Formula; Case; Theory; Remark; Formation energy per surface charge pair from the bare film and HF, with H2O as byproduct (negative values are favorable) [eV]
free-standing (011) slab of polar orthorhombic (Pca21) HfO2 with 8 cation layers; P along c, 1 F⁻ adsorbed on the P+ surface and 1 F substituting for O on the P− surface per 37 Å²; r2SCAN on r2SCAN+rVV10 geometries; "not checked against measurements; rough, as the bare film leaves this phase"; -2.245